Calculated properties

[ωB97X-D3(BJ)] gaseous Ni(OH)(iPr-amd)⁺, quartet, cation of: (N,N'-diisopropylacetamidinato)(hydroxo)nickel (remark: a ground state's spin is unsure): Ni-O distance = 1.713 Å, Ni-N distance (center to ligand) = 2.009 Å, N-Ni-N angle = 65 degrees, smallest N-Ni-O angle = 143 degrees, largest N-Ni-O angle = 145 degrees